DFT results

pristine (10$\bar{1}$0)-oriented slab of wurtzite-phase ZnO, surface Zn atom (bonded to 3 O, and to Cl of the adsorbate; 0.1 Å below the adsorbate-free surface's top heavy atom) beside the adsorbed product of the step TiCl3* → TiCl2* + Cl* (earlier: TiCl4 dissociates at its bond to Cl), coverage 0.75 × 10¹⁴ cm⁻² | HSE06 ΔSCF on r2SCAN+rVV10 geometries (remark: its lab check passed, but had no case like this; its calibration, in a metal, may not carry over; the product may have lower forms) | core-level Zn 2p3/2 binding energy (from the vacuum level of the adsorbate-free surface, calibrated to one measured line): 1027.19 eV